Calculations on PdSiSe3 (space group No. 12) with rev-vdW-DF2 yield a calculated density of 5.15 g/cm3 and a decomposition energy ΔE_d (compound minus competing phases) of 25 meV atom⁻¹.
With r²SCAN+rVV10, we obtain for ZrO2SCl4 (space group No. 2) a calculated density of 2.63 g/cm3, a decomposition energy ΔE_d (compound minus competing phases) of 53 meV atom⁻¹ and a cohesive energy per atom of 4.25 eV/atom.
With r²SCAN+rVV10, we obtain for RbIBr2 (rubidium dibromoiodide) (space group No. 62) a calculated density of 4.28 g/cm3, a decomposition energy ΔE_d (compound minus competing phases) of -37 meV atom⁻¹ and a cohesive energy per atom of 2.40 eV/atom. In experiments on it, the density is 3.84 g/cm³ (orthorhombic).
Calculations on LaIr2In6Ga3 (space group No. 191) with PBEsol yield a calculated density of 9.29 g/cm3 and a N(E_F) of 0.34 per eV per atom.
Calculations on Na2Ba2O3 (space group No. 199) with r²SCAN yield a calculated density of 4.45 g/cm3 and a cohesive energy per atom of 4.17 eV/atom.
Calculations on Y3Al (space group No. 221) with r²SCAN yield a calculated density of 4.43 g/cm3, a decomposition energy ΔE_d (compound minus competing phases) of 64 meV atom⁻¹, a cohesive energy per atom of 4.18 eV/atom and a N(E_F) of 0.79 per eV per atom.
Calculations on Nd2PbC (space group No. 194) with r²SCAN yield a calculated density of 8.12 g/cm3 and a N(E_F) of 0.619 per eV per atom.
Calculations on Tl3AsTe3 (space group No. 198) with r²SCAN+rVV10 yield a calculated density of 7.61 g/cm3 and a cohesive energy per atom of 2.75 eV/atom.
With PBEsol, we obtain for NaGaI3Cl (space group No. 14) a calculated density of 3.92 g/cm3.
Calculations on Ti3ReB6 (space group Amm2) with r²SCAN yield a calculated density of 7.22 g/cm3, a decomposition energy ΔE_d (compound minus competing phases) of 50 meV atom⁻¹, a cohesive energy per atom of 6.83 eV/atom and a N(E_F) of 0.30 per eV per atom.
With r²SCAN+rVV10, we obtain for LaAsO (space group P21/m) a calculated density of 5.89 g/cm3, a cohesive energy per atom of 5.93 eV/atom and a N(E_F) of 0.098 per eV per atom.
With r²SCAN, we obtain for chalcopyrite zinc germanium arsenide (space group No. 122) a calculated density of 5.30 g/cm3, a decomposition energy ΔE_d (compound minus competing phases) of -61 meV atom⁻¹ and a cohesive energy per atom of 3.00 eV/atom. In the lab, it shows a density of 5.32 g/cm³ (chalcopyrite).
With r²SCAN, we obtain for LuNi4P2 (space group No. 136) a calculated density of 9.04 g/cm3, a decomposition energy ΔE_d (compound minus competing phases) of -10 meV atom⁻¹, a cohesive energy per atom of 5.11 eV/atom and a N(E_F) of 0.66 per eV per atom.
Calculations on Sr3TeO4Br2 (space group Amm2) with r²SCAN yield a calculated density of 4.75 g/cm3, a decomposition energy ΔE_d (compound minus competing phases) of -3 meV atom⁻¹ and a cohesive energy per atom of 4.62 eV/atom.
Calculations on Mg2GeTe4 (space group No. 62) with r²SCAN yield a calculated density of 4.86 g/cm3 and a cohesive energy per atom of 2.95 eV/atom.
With r²SCAN, we obtain for Rb3PdF5 (space group No. 100) a calculated density of 4.29 g/cm3 and a cohesive energy per atom of 3.67 eV/atom.
With r²SCAN, we obtain for Zr2TiZn3 (space group No. 166) a calculated density of 6.76 g/cm3, a decomposition energy ΔE_d (compound minus competing phases) of 56 meV atom⁻¹, a cohesive energy per atom of 3.66 eV/atom and a N(E_F) of 0.51 per eV per atom.
Calculations on Sr2NiCu3Ga2 (space group No. 160) with r²SCAN+rVV10 yield a calculated density of 5.83 g/cm3, a decomposition energy ΔE_d (compound minus competing phases) of 8 meV atom⁻¹, a cohesive energy per atom of 3.69 eV/atom and a N(E_F) of 0.47 per eV per atom.
Calculations on TaOI2 (space group No. 12) with rev-vdW-DF2 yield a calculated density of 6.93 g/cm3 and a decomposition energy ΔE_d (compound minus competing phases) of -27 meV atom⁻¹.
Calculations on Y2WO6 (yttrium oxytungstate) (space group No. 19) with r²SCAN yield a calculated density of 6.51 g/cm3, a decomposition energy ΔE_d (compound minus competing phases) of 25 meV atom⁻¹ and a cohesive energy per atom of 6.99 eV/atom. In the lab, Y2WO6 (P21/m) shows a density of 6630 kg/m³.
With PBEsol, we obtain for Zr(SO4)2 (space group P-3m1) a calculated density of 3.09 g/cm3. As measured, Zr(SO4)2 (α, Pnma) has a density of 3.68 g/cm³ (single crystal, X-ray density, X-ray diffraction).
With HSE06, we obtain for TlP (thallium phosphide) (space group No. 186) a calculated density of 7.15 g/cm3.
Calculations on chalcopyrite MgSiAs2 (space group I-42d) with r²SCAN yield a calculated density of 3.59 g/cm3, a decomposition energy ΔE_d (compound minus competing phases) of -21 meV atom⁻¹ and a cohesive energy per atom of 3.45 eV/atom.
With r²SCAN, we obtain for LiNiH2 (space group No. 123) a calculated density of 3.95 g/cm3, a decomposition energy ΔE_d (compound minus competing phases) of 57 meV atom⁻¹, a cohesive energy per atom of 2.97 eV/atom and a N(E_F) of 0.17 per eV per atom.